methylated amorphous SiO2 (a model of SiOCH), with 2.8 Si-CH3 and 1.4 OH per nm², carrying the product of O-H* + Ru(PhEt)(Et-chd) → O-Ru(PhEt)(Et-chd·H)*, reaction Ru(PhEt)(Et-chd·H)* + H2 → RuH(PhEt)(Et-chd·H)* + H* (with that H on an atom that held the fragment), 10 Pa gas pressure, 1.45 nm² cell | transition-state theory on ωB97M-V//r2SCAN+rVV10 (remark: not checked against measurements; a lower path may exist; one patch of a glass that a learned potential made; the slab may have a lower form) | log10 of the rate constant from the adsorbed state in s⁻¹ at 250 °C: -1.5